Crystal; Case; Method; Remark; Cl–Hf bond length [Å]; Height along the surface normal, measured from the adsorbate-free slab's topmost heavy atom [Å]
bare Si0.5Ge0.5(100), with buckled dimers (p(2×2)); "Cl atom (bonded to Hf; one of 2 alike) of intact adsorbed HfCl4, coverage 0.82 per nm²"; r2SCAN+rVV10; one random arrangement of the alloy; 2.32; 3.5
adsorbate-free Pd(111); Cl atom (bonded to Hf) of intact adsorbed HfCl4, surface concentration Γ = 0.95 nm⁻²; r2SCAN+rVV10; -; 2.35; 4.6